DFT results

* PtPdNi2(11-20) slab [R3m], t_film = 8.0 Å: r2SCAN meta-GGA electron work function 4.72 eV
* trirutile Ta2VO6, Ge atom occupying an O lattice site (site 1 of 2), 1/24 substitution: GGA-PBEsol (remark: not the ground state; doubtful: the cell isn't fully relaxed) total spin moment per cell 10.77 Bohr magnetons, maximum spin magnetic moment on a single atom 2.008 Bohr magnetons
* Cd4Au4In3Sn [P-43m]: GGA-PBEsol (remark: doubtful) alloy formation enthalpy from the F-43m parent compounds CdAuSn and CdAuIn -3.083 meV atom⁻¹
* Zr3Fe2Ir(110) slab [P4/mmm], t_film = 4.5 Å: PBEsol+DMFT maximum dynamically screened moment of a d shell in the paramagnetic state 0.924 Bohr magnetons, max. instantaneous d moment 1.970 Bohr magnetons, ratio of the quasiparticle effective mass to the band mass 1.719
* Ca2Pt3InGa4 [P-4m2]: HISS near-Fermi-level density of states (DOS, window half-width ≈ 0.4 eV) 0.360 states/eV per atom
* RhAlCl6, Pt atom occupying a Rh lattice site in a sheet, 1/4 substitution: PET-OMat-S (machine-learned potential) substitutional energy 1.28 eV
* Mn2Te3(10-11) slab [P63/mcm], t_film = 4.0 Å: r2SCAN meta-GGA electron work function 4.83 eV
* NbV2Ir5 [Amm2]: r2SCAN meta-GGA near-Fermi-level density of states (DOS, window half-width ≈ 0.4 eV) 0.757 states/eV per atom, VRH shear modulus G 159.4 GPa, Hill Young's modulus EH 408.6 GPa, alloy formation enthalpy from the Amm2 parent compounds V3Ir5 and Nb3Ir5 4.222 meV atom⁻¹, Poisson's ratio (Hill) 0.282, polycrystalline longitudinal sound velocity 5.587 km s⁻¹
* ZrIrGa2 [Cmcm], (001) surface, 12.8 Å film: HSE12s electron work function 4.24 eV
* Zr3S4Te2 [P3m1], neutral S-site vacancy (site 2 of 4), 36 atoms/cell: rVV10 near-Fermi-level density of states (DOS, window half-width ≈ 0.4 eV) 0.377 states/eV per atom
* Mn3O4 [I41/a]: AM05 maximum spin magnetic moment on a single atom 4.282 Bohr magnetons; vs lab value: Mn3O4 (hausmannite, I41/amd): ordered moment 3.05 μB (for Mn, 29 K, octahedral B site)
* InGa3Te3Se [P3m1], Hg substituting for Ga (site 1 of 3), 1 in 12: optB88-vdW (remark: doubtful) total spin moment per cell 0.000 Bohr magnetons, maximum spin magnetic moment on a single atom 0.000 Bohr magnetons